At the DFT (r2SCAN) level, rhombohedral Sr$_{3}$Pt$_{7}$Cu$_{2}$ in R$\bar{3}$m shows a Pt–Cu nearest-neighbor distance of 2.58 angstrom, a shortest Pt–Pt bond length of 2.73 angstrom, a Sr–Cu nearest-neighbor distance of 3.16 angstrom and a Sr–Pt nearest-neighbor distance of 3.17 angstrom.